DFT results

With r²SCAN+D3(BJ), we obtain for S4 Se2 Ta2 W1 in P$\bar{6}$m2, no. 187 (-4.5% isotropic strain within the (0001) plane) a cell volume per atom of 18.7 Å3/atom. Calculations on Sc3O in P6322 (+1.5% biaxial strain in the (0001) plane) with PET-OMAD-S (machine-learned potential) yield a cell volume per atom of 17.5 Å3/atom. Calculations on Ag1 Cu4 Ni5 Sb2 in Cm, no. 8 with DFT-PBEsol yield a cell volume per atom of 12.8 Å3/atom. Calculations on Ag8 Pb1 in I4/mmm, no. 139 with BEEF-vdW yield a cell volume per atom of 19.9 Å3/atom. Calculations on Pd1 Pt1 Se1 Te3 in P3m1, no. 156 with DFT-PBEsol yield a cell volume per atom of 22.8 Å3/atom. With DFT-PBEsol, we obtain for Al2 C1 In1 in P6$_3$/mmc, no. 194 (at 4 GPa) a cell volume per atom of 14.2 Å3/atom. With DFT-HSE06, we obtain for Cd3ZnS3Te in P3m1 (at 3 GPa) a cell volume per atom of 25.0 Å3/atom. Calculations on Nb4TeS7 in P3m1 with r²SCAN+D3(BJ) yield a cell volume per atom of 20.4 Å3/atom. With SevenNet-l3i5+D3(BJ) (machine-learned potential), we obtain for NaBaHfNbO6 in F-43m a cell volume per atom of 13.7 Å3/atom. With DFT-PBEsol, we obtain for Cr1 Mn2 Rh12 Ti1 in I4/mmm, no. 139 a cell volume per atom of 13.3 Å3/atom. With HSE12s, we obtain for Al1 S2 Sc4 Se1 in P2/m, no. 10 a cell volume per atom of 19.3 Å3/atom. Calculations on Co1 Fe3 Ni7 Pt1 in Pmmm, no. 47 (-0.5% isotropic strain within the (001) plane) with DFT-PBEsol yield a cell volume per atom of 11.0 Å3/atom.